DFT results

According to r²SCAN, Ga$_{2}$Sn$_{2}$S$_{5}$ in #33 has a mean Bader basin volume V$_{Bader}$ of Ga of 12.5 Å^3, a mean Bader basin volume V$_{Bader}$ of Sn of 25.2 Å^3 and a mean Bader basin volume V$_{Bader}$ of S of 28.5 Å^3.
According to r2SCAN+U+rVV10, RbTlCuCl5 in C2/c has a mean Bader basin volume V$_{Bader}$ of Rb of 28.1 Å^3, a mean Bader basin volume V$_{Bader}$ of Tl of 18.4 Å^3, a mean Bader basin volume V$_{Bader}$ of Cu of 15.0 Å^3 and a mean Bader basin volume V$_{Bader}$ of Cl of 31.8 Å^3.
According to r2SCAN+rVV10, AuAlTe$_{2}$ in #49 has a mean Bader basin volume V$_{Bader}$ of Au of 31.3 Å^3, a mean Bader basin volume V$_{Bader}$ of Al of 8.4 Å^3 and a mean Bader basin volume V$_{Bader}$ of Te of 42.1 Å^3.
According to r²SCAN, ordered Mg$_{1.5}$Zn$_{0.5}$Rh in #65 has a mean Bader basin volume V$_{Bader}$ of Mg of 5.4 Å^3, a mean Bader basin volume V$_{Bader}$ of Rh of 27.2 Å^3 and a mean Bader basin volume V$_{Bader}$ of Zn of 21.2 Å^3.
According to r²SCAN, Rb2LiCoH6 in P-3m1 has a mean Bader basin volume V$_{Bader}$ of Rb of 28.8 Å^3, a mean Bader basin volume V$_{Bader}$ of Li of 3.4 Å^3, a mean Bader basin volume V$_{Bader}$ of Co of 11.5 Å^3 and a mean Bader basin volume V$_{Bader}$ of H of 11.1 Å^3.
At the r2SCAN+U level, Na$_{3}$Ni$_{3}$IO$_{8}$ in #166 shows a mean Bader basin volume V$_{Bader}$ of Na of 8.0 Å^3, a mean Bader basin volume V$_{Bader}$ of Ni of 9.6 Å^3, a mean Bader basin volume V$_{Bader}$ of I of 8.4 Å^3 and a mean Bader basin volume V$_{Bader}$ of O of 13.9 Å^3.
According to r²SCAN, PrRu4P12 in Im-3 has a mean Bader basin volume V$_{Bader}$ of Pr of 18.3 Å^3, a mean Bader basin volume V$_{Bader}$ of Ru of 15.0 Å^3 and a mean Bader basin volume V$_{Bader}$ of P of 15.4 Å^3.
At the r²SCAN level, Ga$_{5}$Al$_{7}$ in #12 shows a mean Bader basin volume V$_{Bader}$ of Ga of 18.8 Å^3 and a mean Bader basin volume V$_{Bader}$ of Al of 14.9 Å^3.
At the r2SCAN+rVV10 level, K4Ce3HfSe8 in R-3m shows a mean Bader basin volume V$_{Bader}$ of K of 21.5 Å^3, a mean Bader basin volume V$_{Bader}$ of Ce of 21.7 Å^3, a mean Bader basin volume V$_{Bader}$ of Hf of 14.7 Å^3 and a mean Bader basin volume V$_{Bader}$ of Se of 38.3 Å^3.
According to r²SCAN, PrRe2 in P63/mmc has a mean Bader basin volume V$_{Bader}$ of Pr of 18.0 Å^3 and a mean Bader basin volume V$_{Bader}$ of Re of 20.5 Å^3.
According to r²SCAN, YMn3Ni2 in Cmmm has a mean Bader basin volume V$_{Bader}$ of Y of 15.5 Å^3, a mean Bader basin volume V$_{Bader}$ of Mn of 15.3 Å^3 and a mean Bader basin volume V$_{Bader}$ of Ni of 16.3 Å^3.
At the r2SCAN+U level, MnWO4 in C2/c shows a mean Bader basin volume V$_{Bader}$ of Mn of 10.7 Å^3, a mean Bader basin volume V$_{Bader}$ of W of 8.9 Å^3 and a mean Bader basin volume V$_{Bader}$ of O of 12.9 Å^3.